Calculated properties

beta-Si3N4 in P63/m, Ag on Si's site by r2SCAN with HSE06 band edges -> unpaired electron count at charge +1 2, unpaired electron count at charge -2 1, unpaired electron count at charge -3 0.00